Computed values

Task: estimate the r2SCAN with HSE06 band edges result for a TiW gate electrode on a-HfO2 (remark: a learned potential made the glass; doubtful).
Answer: p-SBH 4.222 eV

Q: What does r2SCAN+rVV10 give for Pnma LaYO3(110) on P63mc ZnO(11-20)?
A: The W_sep is 1.68 J m⁻², the shortest interfacial contact distance is 1.91 Å and the interfacial dipole energy is -1.88 eV.